Calculated properties

compound; space group; case; functional; remark; result
reactant complex of the gas-phase oxidative addition WCp2 + HF → WHCp2F; -; triplet; r2SCAN-D4//ωB97X-D3(BJ); "not checked against measurements; strong spin-orbit coupling is left out"; enthalpy at 298 K relative to the separated reactants -36.7 kJ/mol
monoclinic hafnia; P2₁/c; C–Si defect pair (CO–SiHf), on the O site with 4 Hf neighbours at a mean 2.20 Å, net spin 0 μB at charge 0 and 1 μB at charge -1; DD-r2SCAN; "it has rearranged away from the named sites; one charge is never the lowest (negative U); a lower electronic state was found; one vibration describes it poorly; such values missed their lab check"; "Huang Rhys factor (charge 0, from the geometry of charge -1) 41; effective phonon energy (charge 0, along the 0/-1 configuration coordinate) 47 meV; Huang Rhys factor (charge -1, from the geometry of charge 0) 75; effective phonon energy (charge -1, along the 0/-1 configuration coordinate) 36 meV"
bixbyite indium(III) oxide; Ia3̄; Se replacing O (SeO), charge +1, spin 1/2, about C1 symmetry, nucleus: O with 4 In at 2.17 to 2.26 Å, 3.31 Å from the atom with the most spin; r2SCAN on HSE06 geometries; this charge is never the stable one; "quadrupole coupling eQVzz/h of ¹⁷O 2.20 MHz; net spin on the atom (in its Voronoi cell) 0.040 electrons"
amorphous Al₂O₃ on an amorphous In₃GaZn₂O₈ substrate; -; "Ga atom (bonded to 3 O at 1.78 to 1.81 Å and 1 F at 1.90 Å; bonded to the added F; 0.9 Å into the amorphous In3GaZn2O8 from the interface) at an O vacancy with added F (charge +1; 1.2 Å into the amorphous In3GaZn2O8 from the interface) in a stack"; HSE06 ΔSCF; "atoms' shifts narrowly missed their lab check; one small model of the interface"; core-level Ga 2p binding-energy shift (relative to the same atom without the defect) 0.92 eV
AlF₃ (aluminium fluoride); -; Al primary knock-on atom (PKA), α-AlF3 structure, bonded to 6 F, 176-atom cell at 0 K, kicked along [-0.73 1 -0.27 0.68], 43° from pointing at a bonded neighbour, on a line that passes 0.8 Å from the F atom 3.6 Å ahead, one trajectory after a recoil of 29.7 eV; r2SCAN molecular dynamics; -; "potential energy over the perfect crystal's (at 36.16 fs) 15.33 eV; potential energy over the perfect crystal's (at 53.35 fs) 20.72 eV; potential energy over the perfect crystal's (at 80.09 fs) 21.26 eV; potential energy over the perfect crystal's (at 123.17 fs) 17.37 eV; potential energy over the perfect crystal's (at 181.71 fs) 16.16 eV; potential energy over the perfect crystal's (at 272.7 fs) 13.90 eV"
subsurface interstitial F under the Al/Co-terminated CoAl(110) surface; -; the most weakly bound atom of an adsorbed layer of 4.4 F atoms/nm² (3 per cell), with the others left on the surface, most stable site 2.15 to 4.3 Å deep; rev-vdW-DF2; metastable, as a structure with a displaced host atom lies over 1 eV lower; "vibrational frequency of F in the fixed host (lowest of three modes) 206 cm⁻¹; vibrational frequency of F in the fixed host (middle of three modes) 239 cm⁻¹; vibrational frequency of F in the fixed host (highest of three modes) 550 cm⁻¹"
the transition state of the gas-phase ligand exchange MoHCp(CO)3 + Al(CH3)3 → Mo(CH3)Cp(CO)3 + AlH(CH3)2; -; singlet path; ωB97X-D3(BJ); -; "Al-H distance (forming bond) 1.61 Å; Al-H Mayer bond order (forming bond) 0.67"
In4 cluster adsorbed on monolayer MoTe₂; -; unreacted with the surface; HSE06+D3(BJ)//r2SCAN+rVV10; the same calculation in r2SCAN+rVV10 missed its lab check; energy of the heaped or upright form less the flat-lying form 0.70 eV
(101) surface of α-cristobalite SiO₂ with 4.9 Q³ silanols per nm²; -; "reaction O-Zr(NEtMe)3* + N2H4 → O-Zr(NEtMe)2(NHNH2)* + HNEtMe (co-reactant's ligand exchange; following O-H* + Zr(NEtMe)4 → O-Zr(NEtMe)3* + HNEtMe; the grafted Zr is bonded to one O and one OH of the surface), 1.63 nm² cell"; r2SCAN+rVV10; "this method missed its lab check on barriers; a barrierless path may exist; a higher saddle may lie on the way; a lower path may exist"; "activation barrier (from the adsorbed state) 0.70 eV; transition-state energy (relative to the separated reactants) -0.24 eV"
GaN (P63mc) with Y on 1.39% of the Ga sites (6.1×10²⁰ cm⁻³); -; periodic array of neutral dopants, at the undoped r2SCAN lattice; r²SCAN; not checked against measurements; "mean linear lattice strain if the cell were freed 0.229 %; lattice strain along c if the cell were freed 0.156 %; lattice strain perpendicular to c if the cell were freed 0.265 %; linear lattice strain per dopant density 3.75 Å³; computed change in the band gap from the dopants' lattice strain alone -0.042 eV"
SiH3(NiPr2) adsorbed on bare Cu2O(111); -; coverage 0.81 per nm², reacted: split into SiC6H16N (on Cu and O) and H (on Cu), 1 Si-H bond opened; ωB97M-V//r2SCAN+rVV10; "not checked against measurements; other products may be lower"; reactive adsorption energy from the gas (negative if exothermic) -2.88 eV
Mo (molybdenum); Im3̄m; (100) cleavage through a layer of substitutional Sn on Mo sites, 2.52 Sn per nm² or 1 per 4 primitive cells of the plane, neutral cell, cut between atomic planes 1.58 Å apart; RPBE on rescaled r2SCAN geometries; "not checked against measurements; may be of another magnetic state"; "change in the rigid work of separation per Sn atom (from the pure crystal's) -2.66 eV; peak traction (in rigid separation, estimated at r2SCAN's peak opening) 32.1 GPa; relative change in the peak traction (from the pure crystal's, estimated at r2SCAN's peak opening) -13.7 %"
silicon (100) surface in the 2×1 reconstruction with one bromine atom at each end of every dimer; -; etch step (*Si)2(*SiBr)SiBr + F2(g) → (*Si)2SiBrF + *SiBrF (F2 breaking the Si-Si dimer bond), 1.18 nm² cell; r2SCAN+rVV10; not checked against measurements; "adsorption energy before reaction (negative if bound) -0.18 eV; reaction energy (from the separated reactants to the product) -6.42 eV; reaction energy (from the separated reactants to the product, at the best site found) -6.50 eV"
unmodified silver (111); -; ordered monolayer of the thiol C11H24OS (R-SH → RS* + ½ H2, R = 11-hydroxyundecyl), 4.63 molecules per nm², 1 per cell; BEEF-vdW on rev-vdW-DF2 geometries; "this kind of calculation missed its lab check; without the metal adatoms that real thiolates bind; such changes were mostly too negative"; change in work function on coating 0.01 eV
TaN (tantalum mononitride); P6̄m2; WC-type structure, in compression along [0001], other stresses relaxed; r²SCAN; past the first instability in r2SCAN; strain energy (at 20% compressive strain) 1651.4 meV/atom
amorphous La2Hf2O7; -; reaction Hf-O + H2 → Hf-H + H-O of one molecule with one Hf-O bond, at one 1.98 Å bond picked for a low transition state, with the attacked Hf bonded to 6 O, and the leaving O to 1 Hf and 2 La at angles of 106° and 128° to the bond; transition-state theory on r2SCAN+rVV10; "not checked against measurements; a learned potential made the glass; other bonds change too; may be several orders of magnitude too high; the search is unsure in glasses with a metal; rough, as the saddle's unstable mode wasn't resolved; the attacked bond doesn't fully break; the energy may include a settling of the glass; no tunnelling or back reaction"; log10 of the rate per bond in s⁻¹ (in equilibrium with the gas at 1 bar, 25 °C) -10.5
amorphous In-Ga-Zn oxide (In:Ga:Zn = 1:4:1); -; "Ga atom (bonded to 5 O and 1 H; to 5 O without the defect; 1.92 Å from the defect) at an O vacancy holding one H (charge -1; as H on metal; the missing O was bonded to 2 Ga; nearest metals Ga at 1.9 Å, Ga at 2.3 Å, Zn at 2.6 Å, Ga at 2.9 Å and Zn at 3.0 Å)"; HSE06 on r2SCAN geometries; "such values missed their lab check; a learned potential made the glass; metals trap two of the electrons, and in HSE06 such forms are almost never as stable as charge +1"; quadrupole coupling C_Q of ⁷¹Ga 30.0 MHz
BHCl adsorbed on Rh(100); -; -; rev-vdW-DF2; some starts fell apart, so it may be short-lived; "shortest bond from adsorbate B to surface Rh 2.09 Å; shortest bond from adsorbate Cl to surface Rh 2.46 Å; B-H bond length within the adsorbate 1.21 Å; B-Cl bond length within the adsorbate 1.99 Å"
amorphous In-Ga-Zn oxide (In:Ga:Zn = 1:1:2); -; "Ga atom (bonded to 4 O; 3.89 Å from the defect) (the lower in coupling of 2 such) at an O vacancy holding one H (charge +1; as H on metal; the missing O was bonded to 1 In and 2 Zn; nearest metals Zn at 1.9 Å, Zn at 1.9 Å, In at 2.8 Å, Ga at 3.2 Å and Ga at 3.4 Å)"; LAK on r2SCAN geometries; "such values missed their lab check; a learned potential made the glass; the sign means little, as η is near 1"; quadrupole coupling C_Q of ⁷¹Ga -18.2 MHz
InGaZnO₄ in the amorphous state; -; "O atom (neighbours Ga at 1.85 Å (which has 3 O), Zn at 1.91 Å (3 O), Zn at 1.98 Å (4 O); 2.87 Å from the defect) at an O vacancy holding one H (charge 0; as H on metal; the missing O was bonded to 2 Ga and 2 Zn; nearest metals Zn at 1.7 Å, Zn at 2.0 Å, Ga at 2.2 Å, Ga at 2.4 Å and Zn at 3.4 Å)"; HSE06 on r2SCAN geometries; "a learned potential made the glass; this form is never the stable one in HSE06"; "net s spin on the atom (in its PAW sphere) 0.006 electrons; net p spin on the atom (in its PAW sphere) 0.054 electrons"
gaseous NbCl5(C2H4); -; name: pentachloro(ethylene)niobium; ωB97X-D3(BJ); -; "Hirshfeld charge on the Nb atom 0.73 e; least positive Hirshfeld charge on one Cl atom -0.18 e; most positive Hirshfeld charge on one Cl atom -0.10 e; Hirshfeld charge on the ethylene ligand 0.06 e"
a-InGaZnO (In:Ga:Zn = 4:1:1); -; "In atom (bonded to 5 O; to 6 O without the defect; 2.80 Å from the defect) at an O vacancy holding two H (charge 0; as two H on metals; the missing O was bonded to 3 In and 1 Zn; nearest metals In at 2.2 Å, Zn at 2.2 Å, In at 2.3 Å, In at 2.5 Å and Ga at 3.2 Å)"; r²SCAN; "such values missed their lab check, which had only other elements; a learned potential made the glass"; "quadrupole coupling C_Q of ¹¹⁵In 297 MHz; field-gradient asymmetry η 0.66"
Sn3 cluster adsorbed on monolayer WS₂; -; lowest heaped or upright form; r2SCAN+rVV10; -; "shortest Sn-Sn distance within the cluster 2.71 Å; shortest distance to a surface S atom 2.85 Å; net Bader charge on the cluster 0.30 e; net Hirshfeld spin moment on the cluster 0.0 μB; adhesion energy against the free cluster frozen in this shape (positive if bound) 0.81 eV"
a shorted capacitor of polar (Pca21) Hf0.5Zr0.5O2 (001) between C-ended TaC(111) electrodes; -; 8 cation planes thick, ordered alloy, rock-salt TaC strained to fit the film, single domain, polarization counted from cubic fluorite; PBEsol on r2SCAN+rVV10 geometries; "not checked against measurements; an electrode reconstructed; an interface reacted"; out-of-plane electric field in the film (negative if it opposes the polarization) 3.1 MV/cm
(Sr, Ge)-codoped w-GaN with Sr on 4.17% and Ge on 4.17% of cation sites; -; stress-free, one quasi-random Ga44Sr2Ge2N48 cell, lowest unconstrained path found for polarization reversal in 48 formula units; r2SCAN+rVV10; -; "volume per cation site (at the transition state) 23.73 Å³; c/a ratio (at the transition state) 1.639; computed band gap (at the transition state) 1.61 eV"
RuAl; Pm-3m; interstitial Br, under 1 bar each of HBr and H2, if no compound forms; r²SCAN; "not checked against measurements; the small cell strains the interstitial, raising its energy"; "log10 of the solubility in Br atoms per host atom (100 °C) -106.9; log10 of the solubility in Br atoms per host atom (400 °C) -61.7; log10 of the solubility in Br atoms per host atom (800 °C) -40.7"
amorphous In-Ga-Zn oxide (In:Ga:Zn = 1:2:1); -; "O atom (bonded to 2 In and 2 Zn; 3.38 Å from the defect) at an O vacancy with one H 3.9 Å away (charge -1; as H on metal; the missing O was bonded to 1 In, 2 Ga and 1 Zn; the metals nearest to the vacant site are Ga at 1.8 Å, In at 2.0 Å, In at 2.2 Å, Zn at 2.5 Å and In at 3.2 Å)"; r²SCAN; "such values missed their lab check; a learned potential made the glass; the structure isn't a minimum in HSE06; metals trap two of the electrons, and in HSE06 such forms are almost never as stable as charge +1; the sign means little, as η is near 1"; "quadrupole coupling C_Q of ¹⁷O -1.78 MHz; field-gradient asymmetry η 0.96"
wurtzite aluminum nitride; -; B–vacancy defect pair (BAl–VN), net spin 1 μB at charge -2 and 0 μB at charge -3, in a metastable form at charge -2; r²SCAN; "it has rearranged away from the named sites; one charge is never the lowest (negative U); the same atoms are lower as another defect; such values missed their lab check"; emission width at 0 K (hole capture at charge -3) 0.49 eV
oxygen vacancy near the a-Al₂O₃/a-SiO₂ interface; -; 6.1 Å into the amorphous SiO2 from interface 1, total charge 0, reaction: among the atoms of Si-Si + a free H atom, a step that forms Si-H; r2SCAN+rVV10; "one path at one site in one model; may include a change elsewhere in the stack; the start is hardly a minimum; not checked against measurements"; energy of the initial state relative to the neutral site alone and a free H atom -0.14 eV
Hf(CH3O)(MeCp)2N adsorbed on Hf/N-terminated HfN(100); -; -; rev-vdW-DF2; -; "C-O bond length within the adsorbate 1.43 Å; Hf-N bond length within the adsorbate 1.92 Å"
freestanding (100) film of cubic-phase CeO₂ (fluorite, space group Fm-3m) with a thickness of 6 cation layers; -; at -2% biaxial strain, bare; r2SCAN+rVV10; not checked against measurements; "in-plane stress along the cell's 5.32 Å edge (of the equally strained bulk crystal, positive if tensile) -8.69 GPa; in-plane stress perpendicular to the cell's 5.32 Å edge (of the equally strained bulk crystal, positive if tensile) -8.69 GPa; in-plane shear stress magnitude along the cell's 5.32 Å edge (of the equally strained bulk crystal) 0.00 GPa; surface stress along the cell's 5.32 Å edge (positive if tensile) 2.28 N/m; surface stress perpendicular to the cell's 5.32 Å edge (positive if tensile) 2.28 N/m; magnitude of the shear surface stress along the cell's 5.32 Å edge 3.82 N/m"
a Ga vacancy near the interface of Al2O3 on In0.5Ga0.5As(110); -; 5.0 Å into the In0.5Ga0.5As from interface 1, the upper (110) face of In0.5Ga0.5As against Al2O3, at a site bonded to 4 As; HSE06; "one site in one model; a metastable level; includes a wider rearrangement of the stack; not converged with the cell's size; this method missed its lab check"; "transition level above valence band of In0.5Ga0.5As (-2/-3) 0.33 eV; transition level below conduction band of In0.5Ga0.5As (-2/-3) 0.19 eV; transition level above valence band of amorphous Al2O3 (-2/-3) 4.39 eV; transition level below conduction band of amorphous Al2O3 (-2/-3) 1.05 eV"